Calculated properties

DFT (PBEsol) gives orthorhombic ordered Sn0.5Ge0.5ZrO4 [Pmm2] a formation energy of -2.49 eV per atom.
PET-OMAD-S (machine-learned potential) gives CdSn2SSe2 [P3m1] a formation energy of -0.46 eV per atom.
MEAM (force field) predicts that orthorhombic MnFe2Ni5 [C222] ((001) biaxial strain, ε = +3%) has an atomic volume of 11.9 Å^3/atom.
DFT (r2SCAN) gives tetragonal Ca2HgH6 [I4/mmm] a unit-cell parameter a of 4.030 angstrom, a cell length c of 12.61 angstrom, a mass per unit volume of 4.650 g/cm3 and a mean nearest-neighbor separation of 2.083 angstrom.
rigid-ion Morse (force field) gives trigonal Mg2ZnO3 [P-3m1] (+1% [0001] uniaxial strain) a lowest optical phonon frequency at Γ (imaginary shown as negative) of 153.7 cm-1.
DFT (PBEsol) predicts that Ga5AlP5Sb [P3m1] has an atomic volume of 21.4 Å^3/atom.
BLYP gives monoclinic ordered Hf0.5Zr0.5NbS4 [P2/m] a calculated energy gap of 0.00 eV.
r²SCAN+D4 gives wurtzite aluminum nitride [P6_3mc] a lowest optical phonon frequency at Γ (imaginary shown as negative) of 249.6 cm-1 and a relative permittivity ε_r (electronic contribution, averaged over directions) of 4.188. In the lab, it shows an electronic permittivity of 4.6.